Formula; Symmetry; System; Theory; Remark; Result
YAl3N4; Cm; Ru on Al's site, an ordered alloy, on the 2a site with 4 N neighbours at a mean 1.95 Å; DD-RSH-CAM; -; "zero-phonon transition energy for hole capture by the q = 0 defect 2.27 eV; Franck–Condon shift for hole capture at charge 0 0.87 eV; mean phonon energy ħω for hole capture at q = 0 68 meV; Huang–Rhys factor (lower bound) for hole capture in the 0 charge state 12.8; classical hole capture barrier (q = 0) 0.57 eV; vertical emission energy for radiative hole capture by the 0 state 1.41 eV"
wurtzite GaN; P63mc; P on N's site next to interstitial H, charge 0, spin 1/2, about Cs symmetry, nucleus: N with 4 Ga at 1.94 to 1.96 Å, 4.93 Å from the atom with the most spin; HSE; this charge is never the stable one; Np↑ − Np↓ in the atom's PAW sphere 0.024 electrons
a-InGaZnO (In:Ga:Zn = 4:1:1); -; "In atom (bonded to 5 O; 3.24 Å from the defect) at an O vacancy holding two H (charge 0; as two H on metals; the missing O was bonded to 2 In, 1 Ga and 1 Zn; nearest metals Ga at 2.0 Å, In at 2.4 Å, Zn at 2.4 Å, In at 2.5 Å and In at 3.2 Å)"; HSE06 on r²SCAN geometries; "such values missed their lab check, which had only other elements; a learned potential made the glass"; ¹¹⁵In C_Q 319 MHz
TiN(001)/a-HfO2/a-SiO2/TiN(001) with 1.7 nm⁻² of excess O; -; "Ti atom (bonded to 1 C at 1.87 Å and 5 N at 2.11 to 2.35 Å; bonded to the added C; in the electrode's outer plane against the amorphous HfO2) at C on O's site (2.1 Å into the amorphous HfO2 from the electrode's outer plane) in a stack"; LAK ΔSCF on r²SCAN geometries; "atoms' shifts narrowly missed their lab check; one small model of the interface; includes a wider rearrangement of the stack"; "Ti 2p3/2 BE (vs. EF, calibrated to one measured line) 455.13 eV; Ti 2p core-level shift (CLS) referenced to the mean binding energy within the electrode in the absence of the defect 0.13 eV"
NH2/NH-terminated amorphous Si3N4 (4.3 NH2/nm², 4.3 NH/nm²); -; "reaction N-H* + Ru(EtCp)2 → N-Ru(EtCp)* + EtCpH (Ru(EtCp)2 = bis(ethylcyclopentadienyl)ruthenium) at a full inhibitor layer of trichloro(propyl)silane (bound by Si(nPr)Cl3 + H* → SiC3H7Cl2* + HCl; 2.6 per nm²), less one molecule per cell,, in-plane cell area 1.16 nm²"; rev-vdW-DF2//r²SCAN+rVV10; "not checked against measurements; its edge-sharing tetrahedra may be unusually reactive; one patch of a glass that a learned potential made; the slab has a lower form"; "TS energy relative to separated reactants 3.05 eV; energy barrier with respect to the adsorbed state 3.73 eV; change in transition-state energy on inhibition, inhibited minus uninhibited, most favourable site on each surface 1.43 eV; ΔE, separated reactants → adsorbed products 2.23 eV; reaction energy between isolated reactants and isolated products 2.27 eV"
Si; Fd-3m, #227; Cu interstitial at the (111) intrinsic stacking fault, charge q = +1, vs. its ground-state bulk site; r²SCAN (VASP); not checked against measurements; "E_site at d = 4.8 Å from the fault center (next to 6 Si) 0.057 eV; E_site at d = 10.7 Å from the fault center (next to 4 Si) 0.001 eV; E_site at d = 11.0 Å from the fault center (next to 6 Si) 0.073 eV"
HfZrO4; Pc, #7; substitutional lanthanum on the hafnium site (La_Hf), polar orthorhombic phase, Hf and Zr in alternate (001) planes, charge +1, spin 1, about C1 symmetry; r²SCAN on HSE06 geometries; "a lower, rearranged state exists; the defect's images may have set the spin's place"; "summed spin population Σρ(Hf) -0.04 electrons; summed spin population Σρ(La) 0.04 electrons; summed spin population Σρ(O) 2.02 electrons; summed spin population Σρ(Zr) -0.02 electrons"
transfer of one hydrogen atom from adsorbed CH3NCH to the Mo/N-terminated β-Mo2N(001) surface to leave adsorbed CH3NC; -; -; optB88-vdW//rev-vdW-DF2; the same calculation in rev-vdW-DF2 missed its lab check; Ea from the adsorbed reactant 0.57 eV